Simulation summary

| formula | symmetry | system | theory | remark | generalised stacking fault energy at complete slip, with relaxation restricted to the normal direction [mJ/m²] |
|---|---|---|---|---|---|
| AlIr | No. 221 | slip by 1/2[1$\bar{1}$1] on the (110) plane, under 3% compressive strain along the plane's normal, counting the work against that constant stress | PBEsol on r²SCAN geometries | not checked against measurements | 1805 |